According to r2SCAN meta-GGA, an In-site vacancy neighboring a substitutional N impurity at the O site (V_In–N_O) in cubic indium oxide (In sublattice position coordinated by 6 O atoms, mean separation 2.19 Å, total spin magnetization 1 μB (charge state +3), 0 μB (charge state +2)) (remark: it has rearranged away from the named sites; one charge is never the lowest (negative U); the same atoms are lower as another defect; one charge would lose its carrier to a band; such values missed their lab check) has an effective phonon energy (charge +3, along the +3/+2 configuration coordinate) of 22 meV, a relaxation energy (charge +2, from the geometry of charge +3) of 0.66 eV, a Huang Rhys factor (charge +2, from the geometry of charge +3) of 18, an effective phonon energy (charge +2, along the +3/+2 configuration coordinate) of 30 meV and an emission width at 0 K (electron capture at charge +3) of 0.42 eV.